First-principles data

[PBEsol+DMFT] Zn2TiGe (space group C2/m): computed bandgap = 0.00 eV
[HISS+SOC] ordered Mg0.2Cd0.8S0.4Se0.6 (space group R3m): computed bandgap = 2.06 eV
[HISS] Ga4AgCuAs2Te4 (space group C222): computed bandgap = 1.14 eV
[B1WC] In4AlN5 (space group Imm2), +2.4% uniaxial strain along [010], other dimensions held: computed bandgap = 0.85 eV
[M06-HF] SnMgPSb (space group I2_12_12_1): computed bandgap = 4.78 eV
[GW (G₀W₀@r2SCAN)] YSeO3F (space group P2_1/m), +0.75% axial strain in the [100] direction: computed bandgap = 6.62 eV
[QSGW] LiBSnO4 (space group I-4): computed bandgap = 6.76 eV
[PBEsol+DMFT] Fe2MnGd2 (space group Immm), at 7.5 GPa (remark: 4f levels left out): computed bandgap = 0.00 eV